DFT-PBE gives CNNbTi (Cm, monoclinic) (remark: doubtful: it includes the strain energy of another functional's geometry) a formation energy from the elements of -1.2 eV per atom.